PBE0-D3(BJ)/SMD//B3LYP-D4 gives the aqueous oxidation of the Ge-Si bond of Ge(OH)3-SiH3 (a cluster model of SiGe) by HO2⁻ (3 further explicit waters, etchant at 1 mol/L, multistep oxidation) (remark: this method missed its lab check; the change with temperature is unreliable; ωB97M-V's barriers for Ge and SiGe are far above those from measured etch rates) a log10 k (Eyring, per bond, k in s⁻¹, 80 °C, 1 M etchant) of 2.9. PBE0-D3(BJ)//ωB97X-D3(BJ) predicts that WO2Cl2 + HCl → WO(OH)Cl3 (addition, gas phase) (remark: not checked against measurements) has a ΔrH(298 K) of -41.0 kJ mol⁻¹. rev-vdW-DF2 predicts that the reaction Rh(acac)(cod)* + O* → Rh(cod)* + CH3C(O)2CHC(CH3)O* on Rh(211) (acac: acetylacetonate, cod: 1,5-cyclooctadiene) (remark: this method missed its lab check; a lower path, on which other bonds change too, may exist; only an estimate, as no saddle converged) has an Ea relative to separately adsorbed reactants of 1.73 eV. harmonic transition-state theory on r²SCAN+rVV10//rev-vdW-DF2 gives SiF2I* → SiF2* + I* on the Si-terminated NiSi2(111) surface (remark: the same calculation in rev-vdW-DF2 missed its lab check on barriers) a log10(k1/s⁻¹), forward step, T = 200 °C of 4.8, a log10(k1/s⁻¹), forward step, T = 300 °C of 6.2, a log10(k1/s⁻¹), forward step, T = 400 °C of 7.1 and a log10 of the reverse rate constant in s⁻¹ at 300 °C, per site at unit coverages of 6.7. r²SCAN+rVV10 predicts that the reaction Si-N + H2 → Si-H + H-N of one molecule with one Si-N bond in non-crystalline Si3N4 (for one representative 1.74 Å Si–N bond, attacked Si coordinated by 4 N, leaving N by 3 Si, at 93° and 145° to the breaking bond) (remark: a learned potential made the glass; other bonds change too; the attacked bond doesn't fully break) has a ΔE_ZPE at the TS (vs. free gas + empty glass) of 0.14 eV. RPBE-D3//r²SCAN+rVV10 gives H2S on Cl-terminated Si(111), all top-layer Si dangling bonds capped by Cl (associative (non-dissociative) adsorption at 0.87 nm⁻²) (remark: not checked against measurements) an E_ads (negative for stable adsorption) of -0.15 eV. r²SCAN+rVV10 predicts that a free-standing brookite TiO2 nanosheet with (010) faces and 6 cation layers (orientation given in the axes of a 9.2 × 5.4 × 5.1 Å cell, both faces clean) (remark: not checked against measurements; these methods wrongly put other TiO2 phases below rutile) has a total energy referenced to the bulk rutile structure (space group P42/mnm) of 297.4 meV per cation and an E_bulk(parent crystal) − E_bulk(rutile, P42/mnm) of -15.8 meV per cation. HSE06 on r²SCAN geometries gives an O atom (bonded to 2 In and 1 Ga at 1.84 to 2.17 Å) in amorphous In-Ga-Zn-O (In:Ga:Zn = 3:1:1) (defect-free, melt-quenched sample 4) (remark: such values missed their lab check; a learned potential made the glass; the sign means little, as η is near 1) a ¹⁷O C_Q of 2.82 MHz. hybrid DFT (HSE06) gives interstitial Fe in t-hafnium(IV) oxide (chemical potentials referenced to the elemental phases) (remark: a lower state may be missing; an unsure finite-size correction; a hybrid suits this metal reservoir poorly; not checked against measurements) a defect formation energy at the valence band maximum (q = +6) of -12.28 eV. rev-vdW-DF2 predicts that atomically adsorbed iodine on the Si termination of tetragonal MoSi2(112) after preadsorption of 7.3 Si atoms per nm² (simulation cell of 1.24 nm² in the surface plane) (remark: this method missed its lab check on clean surfaces; the surface itself rearranges; the layer rearranges into a lower form than its reference; the search may have missed a lower arrangement of the layer) has an adsorption energy (negative values indicate binding) of -2.59 eV and a coverage-induced change in adsorption energy from the clean surface (positive if weaker) of 0.12 eV. DFT (r2SCAN) gives an O vacancy holding two H (charge +1; as two H on metals; the missing O was bonded to 2 Ga and 1 Zn; nearest metals Ga at 2.0 Å, Zn at 2.0 Å, Ga at 2.4 Å, Zn at 3.1 Å and Ga at 3.2 Å) in amorphous Ga-Zn oxide (Ga:Zn = 1:1) (remark: not checked against measurements; a learned potential made the glass; the structure isn't a minimum in HSE06; this form is never the stable one in HSE06) a standard deviation of the full EPR spectrum due to In, Ga and H hyperfine splittings of 13.7 mT, a residual In, Ga and H hyperfine-induced ESR width without the dominant nucleus (SD of the full spectrum about its centre) of 8.6 mT and an effective fraction of the ~160-atom cell over which the spin is delocalised (participation ratio) of 0.050. r²SCAN+rVV10 predicts that tricarbonyl(1,3-cyclohexadiene)ruthenium adsorbed on 4H-SiC(0001), with one OH on each top Si atom (coverage 1.02 per nm², intact) (remark: an idealized termination) has a surface distortion energy of 0.03 eV, an E_def(adsorbate) of 0.01 eV, an interaction energy of the deformed adsorbate and surface of -0.63 eV and an Ec^nl contribution to E_ads of -0.43 eV. hybrid DFT (HSE06) predicts that interstitial Mg in sinoite (disilicon dinitride oxide) (remark: the guest may have taken a host atom's site; this charge state isn't settled) has a shortest Mg–O bond length, q = -3 of 1.85 angstrom and a shortest Mg–O bond length, q = -4 of 1.86 angstrom. ωB97M-V without VV10//ωB97X-D3(BJ) predicts that gaseous SiF2ClBr (name: bromochlorodifluorosilane) has a dipole moment μ of 0.80 D and a mean static electronic polarizability volume α′ of 8.41 Å³. ωB97M-V//r²SCAN+rVV10 gives gaseous InF2(OCH3) (remark: only r2SCAN+rVV10 has a lab check's verdict) a dimerisation energy per dimer formed, with bound dimers negative of -2.59 eV. rev-vdW-DF2 on r²SCAN+rVV10 geometries gives single Rh atom on free-standing graphene with a six-atom vacancy (one ring removed) whose 6 edge atoms are substituted by N (remark: the same calculation in r2SCAN+rVV10 missed its lab check) a binding strength at the deepest site, measured from the isolated atom (positive if bound) of 4.96 eV and an energy at the global minimum site vs. adatom on the pristine sheet of -3.19 eV. PBEsol on r²SCAN+rVV10 geometries predicts that perovskite CaTiO3 with 1 Al for Ti and 1 F for O in 8 formula units (lowest arrangement found, stress-free, space group P1, pseudocubic axes a ≤ b ≤ c) (remark: not checked against measurements) has a mean Al Born charge Z* parallel to a of 4.05 e, a mean Born effective charge Z*bb of Al of 4.07 e, an average c-axis Born charge of aluminum of 3.31 e, a mean O Born charge Z* parallel to a of -2.98 e, a mean Born effective charge Z*bb of O of -2.99 e and an average c-axis Born charge of oxygen of -2.89 e. HSE06 on r²SCAN geometries gives an O atom (neighbours Zn at 1.91 Å (which has 3 O), In at 2.06 Å (4 O), In at 2.29 Å (6 O); 1.98 Å from the defect) with the most spin in its sphere at an O vacancy holding one H (charge 0; as H on metal; the missing O was bonded to 1 In and 2 Zn; nearest metals Zn at 1.8 Å, In at 1.9 Å, Zn at 2.1 Å, Zn at 2.5 Å and Zn at 3.2 Å) in amorphous InGaZnO4 of low density (5.24 g/cm³) (remark: a learned potential made the glass; this form is never the stable one in HSE06) a site-projected s spin magnetisation (PAW sphere) of 0.009 electrons and an α minus β p-electron population in the atom's PAW sphere of 0.129 electrons. PBEsol (partly with r²SCAN force constants) + T-matrix and Boltzmann transport gives a Si-on-N substitution in c-boron nitride (defects of charge -1 at 1 × 10²⁰ cm⁻³, no scattering by free electrons or holes) (remark: the same calculation in r2SCAN missed its lab check on dopants that give free carriers) a κ_lat at 300 K with the defects modeled as pure mass disorder of 619 W/mK. rev-vdW-DF2//r²SCAN+rVV10 predicts that the reaction Br(g) → Br(surface) on Pt(111) + 7.5 Br/nm² (adsorbed on the bare surface) (lateral cell area of 0.80 nm²) (remark: r2SCAN+rVV10 missed its lab check; a rebuilt layer, which a real surface needn't reach; r2SCAN+rVV10's magnetism here may be an artefact) has a mean reaction energy between zero coverage and this coverage of -2.48 eV. PBE0-D3(BJ)/SMD//B3LYP-D4 predicts that Ge-O bond breaking by acid hydrolysis (H3O⁺, aqueous) in the Ge(OH)3-OGe(OH)3 cluster model of GeO2 (3 extra explicit H2O, [etchant] = 1 M, associative alternative to the lowest pathway found) (remark: this method missed its lab check; probably too high, as the hydronium must stay beside the bond) has an activation free energy at 25 °C (largest rise from the reactants or any earlier minimum) of 52.3 kJ mol⁻¹. RPBE//rev-vdW-DF2 predicts that the reaction TiCpCl3* → TiCl3* + (Cp)* on Si-terminated C54-TiSi2(111) (remark: DFT didn't follow the whole path) has a TS energy vs. gas-phase reactant of 2.10 eV. PBE0-D3(BJ)/SMD//B3LYP-D4 with no outer waters predicts that the aqueous half-reaction [Ru(OH)5(H2O)]⁻ + H⁺ + e⁻ ⇌ [Ru(OH)4(H2O)2]⁻ (remark: the same calculation in ωB97M-V/SMD missed its lab check; the method's mean absolute error on like measurements is 0.38 V) has a standard electrode potential vs SHE of 0.23 V. r²SCAN-D4/SMD//B3LYP-D4 with 12 explicit outer waters gives the conversion of [Ba(H2O)9]²⁺ to dissolved [Ba(C6H4O2)(H2O)7] in water with uptake of one C6H4O2²⁻ and loss of 2 H2O (ligand, in any protonation state: catecholate) (remark: the same calculation in ωB97M-V/SMD missed its lab check; the method's mean absolute error on like measurements is 1.9 log units) a log₁₀ K_bind (25 °C) of 6.0.